a-InGaZnO$_{4}$ (low density, 5.53 g/cc), In atom (bonded to 5 O; 3.63 Å from the defect) at interstitial H (charge +1; as a hydroxyl; nearest metals Zn at 2.5 Å, In at 2.6 Å, In at 2.6 Å, In at 2.7 Å and Ga at 2.9 Å) by LAK on r2SCAN geometries (remark: such values missed their lab check, which had only other elements; a learned potential made the glass) -> quadrupole coupling C_Q of ¹¹⁵In -116 MHz
amorphous In-Ga-Zn oxide (In:Ga:Zn = 4:2:3), In atom (bonded to 4 O; to 5 O without the defect; 2.43 Å from the defect) at an O vacancy holding one H (charge +1; as H on metal; the missing O was bonded to 3 In; nearest metals In at 2.1 Å, In at 2.2 Å, In at 2.4 Å, In at 3.1 Å and In at 3.2 Å) by HSE06 on r2SCAN geometries (remark: such values missed their lab check, which had only other elements; a learned potential made the glass) -> quadrupole coupling C_Q of ¹¹⁵In 209 MHz
amorphous In-Ga-Zn-O (In:Ga:Zn = 4:1:1), In atom (bonded to 6 O; 3.34 Å from the defect) at interstitial H (charge -1; as H on metal; nearest metals In at 1.8 Å, In at 1.9 Å, Zn at 3.1 Å, In at 3.3 Å and Ga at 3.3 Å) by LAK on r2SCAN geometries (remark: such values missed their lab check, which had only other elements; a learned potential made the glass; usually not the lowest form at this charge; the sign means little, as η is near 1) -> quadrupole coupling C_Q of ¹¹⁵In 286 MHz
amorphous In-Ga-Zn oxide (In:Ga:Zn = 3:1:2), In atom (neighbours O at 2.18, 2.18, 2.23, 2.25, 2.25 and 2.32 Å; nearest metal Ga at 3.05 Å; 2.59 Å from the defect) at interstitial H (charge +1; as a hydroxyl; nearest metals In at 2.6 Å, In at 2.6 Å, In at 2.7 Å, In at 3.1 Å and In at 3.3 Å) by r²SCAN (remark: such values missed their lab check, which had only other elements; a learned potential made the glass) -> quadrupole coupling C_Q of ¹¹⁵In 120 MHz, field-gradient asymmetry η 0.62